Computed values

| Crystal | Space group | Case | Functional | Result |
|---|---|---|---|---|
| Cs2NiO3 | Cmc21 | - | r2SCAN+rVV10 | energy of formation -1.22 eV/atom |
| Ca2SnP2Cl2 | R-3m | - | PBE | net moment 0.00 μB/atom |
| Na5LiSb2 | No. 187 | start: r²SCAN | G0W0 from r2SCAN | least direct gap by G0W0 from r2SCAN 1.63 eV; excess of the least direct gap over the band gap by G0W0 from r2SCAN 0.00 eV |
| Mg2PtSe4 | No. 74 | spin polarization neglected | r2SCAN | energy of formation -0.89 eV/atom |
| Mn2Au2Al | No. 139 | - | r2SCAN | density 11.16 g/cm³; energy above competing phases 73 meV/atom; cohesive energy 3.69 eV/atom; states at Fermi level 0.27 per eV per atom |
| LiMn2PdN | P4/mmm | - | r2SCAN | net moment 0.00 μB/atom |
| Cs2Ti2O5 | No. 215 | - | r2SCAN | net moment 0.00 μB/atom |
| HfGaSi | Cmcm | - | r2SCAN | energy of formation -0.53 eV/atom |